Calculated properties

Within rev-vdW-DF2, Ir(CH2CHCH2)3 adsorbed on CH2CHCH2-precovered Ir(211) with 2.2 CH2CHCH2 per nm² (1.82 nm² cell) is found to have a shortest iridium-iridium bond from adsorbate to surface of 2.72 Å, a shortest adsorbate-to-substrate C–Ir bond distance of 2.08 Å, a shortest adsorbate-to-substrate H–Ir bond distance of 1.90 Å, a longest C-C bond length in the adsorbate of 1.50 Å, a length of the longest Ir-C bond within the adsorbed species of 2.23 Å and a r(C–H) within the adsorbate of 1.17 Å.